First-principles data

Q: What does PET-OMat-S (machine-learned potential) give for Ta₃Co₆AsP₅ (C2/m, No. 12) (closely spaced impurity pair)?
A: The pair binding energy (negative = bound) is -0.032 eV.

Q: What does PET-OMat-S (machine-learned potential) give for Pt7SbS8 (C2) (close pair)?
A: The pair binding energy (negative = bound) is -0.369 eV.

Task: estimate the DFT (LDA) result for Ca₁₀PbSb₅ (Amm2, No. 38) (middle one of the dopant pairs) (remark: doubtful: it includes the strain energy of another functional's geometry).
Answer: pair binding energy (negative = bound) -0.018 eV

Q: What does HSEsol give for ordered PdAl₀.₈₇₅Ga₀.₁₂₅ (I4/mmm, No. 139) (closely spaced impurity pair) (remark: doubtful: it includes the strain energy of another functional's geometry)?
A: The pair binding energy (negative = bound) is 0.001 eV.

Task: estimate the DFT-PBEsol result for Ta₄PdIr₁₁ (Amm2, No. 38) (closely spaced impurity pair) (remark: doubtful).
Answer: pair binding energy (negative = bound) -0.017 eV

Task: estimate the rev-vdW-DF2 result for Ta₅CdS₁₂ (P6̄2m, No. 189) (closely spaced impurity pair) (remark: doubtful: it includes the strain energy of another functional's geometry).
Answer: pair binding energy (negative = bound) 0.214 eV

Task: estimate the TM result for Sc2Mo2Cr7Co (Pm) (far pair) (remark: doubtful: it includes the strain energy of another functional's geometry).
Answer: pair binding energy (negative = bound) -0.123 eV

Task: estimate the hybrid DFT (HSE06) result for Pd₈PtTe₆ (P1, No. 1) (far configuration) (remark: doubtful: it includes the strain energy of another functional's geometry).
Answer: pair binding energy (negative = bound) 0.106 eV

Task: estimate the mBEEF result for In₈P₂SnAs₅ (P2, No. 3) (closely spaced impurity pair) (remark: doubtful: it includes the strain energy of another functional's geometry).
Answer: pair binding energy (negative = bound) -0.419 eV

Task: estimate the HISS result for Ca₂Au₄SO₇ (P1, No. 1) (middle one of the dopant pairs) (remark: doubtful: it includes the strain energy of another functional's geometry).
Answer: pair binding energy (negative = bound) -0.205 eV

Task: estimate the r²SCAN+SOC result for Zr7TiCo4 (Imma) (far pair) (remark: doubtful: it includes the strain energy of another functional's geometry).
Answer: pair binding energy (negative = bound) 0.044 eV

Q: What does PET-OMAD-S (machine-learned potential) give for ordered HfTa₂.₅Nb₀.₅C₃ (R3m, No. 160) (middle one of the dopant pairs)?
A: The pair binding energy (negative = bound) is 0.032 eV.

Q: What does DFT (r2SCAN) give for Ca₉Ag₁₈Cd₂Ga₁₆ (I4mm, No. 107) (closely spaced impurity pair) (remark: doubtful)?
A: The pair binding energy (negative = bound) is -0.061 eV.

Task: estimate the SOGGA result for NaAl11N12 (P1) (middle pair) (remark: doubtful: it includes the strain energy of another functional's geometry).
Answer: pair binding energy (negative = bound) 0.313 eV

Task: estimate the hybrid DFT (HSE06) result for La₆In₂Au₁₀Ag₃Ga₉ (C2, No. 5) (middle one of the dopant pairs) (remark: doubtful: it includes the strain energy of another functional's geometry).
Answer: pair binding energy (negative = bound) 0.178 eV

Q: What does DFT (r2SCAN) give for Ta4Co7IrAl4 (Immm) (close pair) (remark: doubtful)?
A: The pair binding energy (negative = bound) is 0.024 eV.

Q: What does DFT-PBEsol give for Zr13Re2Te12 (Cm) (far pair) (remark: doubtful)?
A: The pair binding energy (negative = bound) is 1.108 eV.

Q: What does hybrid DFT (HSE06) give for Zr₁₅C₁₀N₂O₃ (Cm, No. 8) (closely spaced impurity pair) (remark: doubtful: it includes the strain energy of another functional's geometry)?
A: The pair binding energy (negative = bound) is 0.081 eV.

Task: estimate the PET-OMat-S+D3(BJ) (machine-learned potential) result for Sr2In4O7N (P1) (close pair).
Answer: pair binding energy (negative = bound) -0.285 eV

Q: What does r²SCAN0 give for Ba₆Ni₂SiO₇ (P1, No. 1) (closely spaced impurity pair) (remark: doubtful: it includes the strain energy of another functional's geometry)?
A: The pair binding energy (negative = bound) is -2.926 eV.

Task: estimate the rev-vdW-DF2 result for Ti5NbNi6Ag3 (Cm) (close pair) (remark: doubtful: it includes the strain energy of another functional's geometry).
Answer: pair binding energy (negative = bound) 0.009 eV

Q: What does DFT (r2SCAN) give for Hf₈Zr₂C₇N (Cc, No. 9) (far configuration) (remark: doubtful)?
A: The pair binding energy (negative = bound) is 0.000 eV.

Task: estimate the rMS-RPBEl result for Ta₉As₂Te₁₆ (P1, No. 1) (closely spaced impurity pair) (remark: doubtful: it includes the strain energy of another functional's geometry).
Answer: pair binding energy (negative = bound) 0.171 eV

Q: What does r²SCAN+rVV10 give for HfW₂MoSi₇As (Amm2, No. 38) (middle one of the dopant pairs) (remark: doubtful: the reference from which the result counts may be unsound)?
A: The pair binding energy (negative = bound) is 0.043 eV.

Q: What does DFT (r2SCAN) give for ZnIn₆P₅As₂ (C2, No. 5) (closely spaced impurity pair) (remark: doubtful)?
A: The pair binding energy (negative = bound) is 0.121 eV.

Task: estimate the r²SCAN+D3(BJ) result for ordered In₇.₅Ga₄.₅Te₆Se₅As (Cm, No. 8) (closely spaced impurity pair) (remark: doubtful: the reference from which the result counts may be unsound).
Answer: pair binding energy (negative = bound) -0.145 eV

Task: estimate the hybrid DFT (HSE06) result for La₅ZrZn₆Sn₆ (P31m, No. 157) (closely spaced impurity pair) (remark: doubtful: it includes the strain energy of another functional's geometry).
Answer: pair binding energy (negative = bound) -0.542 eV

Task: estimate the r²SCAN+D3(BJ) result for NbGa₅Se₉ (P1, No. 1) (closely spaced impurity pair) (remark: doubtful: it includes the strain energy of another functional's geometry).
Answer: pair binding energy (negative = bound) -0.723 eV

Q: What does hybrid DFT (HSE06) give for Ru₄BeSn₇ (Cm, No. 8) (closely spaced impurity pair) (remark: doubtful: it includes the strain energy of another functional's geometry)?
A: The pair binding energy (negative = bound) is -0.375 eV.

Q: What does DFT-PBEsol give for Ag₅SnP₂Se₈ (P1, No. 1) (closely spaced impurity pair) (remark: doubtful: the reference from which the result counts may be unsound)?
A: The pair binding energy (negative = bound) is -0.002 eV.

Q: What does MS-B86bl give for Nb₂PtRh₅ (P4/mmm, No. 123) (far configuration) (remark: doubtful: it includes the strain energy of another functional's geometry)?
A: The pair binding energy (negative = bound) is 0.120 eV.

Q: What does HSE12s give for AlGe13C2 (Cm) (close pair) (remark: doubtful: it includes the strain energy of another functional's geometry)?
A: The pair binding energy (negative = bound) is 0.772 eV.